{"formula": "ZrB2", "sg": "P6/mmm", "case": "Ga impurity, element-rich limits at μi = μi(pure element) or where a vacancy formation energy reaches zero, other compounds neglected", "xc": "RPBE on r2SCAN geometries", "remark": "not checked against measurements; may not be converged with the cell's size; this route is in doubt", "activation energy for interstitial diffusion at equilibrium under Zr-rich conditions, referenced to the most stable site [eV]": 10.90, "activation energy for interstitial diffusion at equilibrium under B-rich conditions, referenced to the most stable site [eV]": 10.38}